ωB97M-V/SMD//B3LYP-D4 run on the aqueous cleavage of the Ge-O bond of Ge(GeH3)(OH)2-OGeH3 (a cluster model of germanium's native oxide) by HF, 3 further explicit waters, etchant at 1 mol/L, associative path (remark: this method missed its lab check; in ωB97M-V/SMD it lies below a neighboring minimum, so is no barrier from that side) finished: G(TS2, 2 H transfers) − G(separated reactants) at 25 °C = 50.0 kJ/mol, TS3 free energy referenced to the free reactants (H transfer, 25 °C) = 44.2 kJ/mol
ωB97M-V/SMD//B3LYP-D4 run on H3PO4 attack on a GeH(SiH3)2-OH cluster representing SiGe with Ge–O bond rupture in aqueous medium, explicit solvation by 3 further H2O, 1 mol dm⁻³ etchant, by an associative mechanism (remark: this method missed its lab check; no saddle was found, so a constrained structure stands in for it) finished: free energy of the second transition state (Ge–O bond breaking) relative to the isolated reactants at 25 °C = 7.6 kJ/mol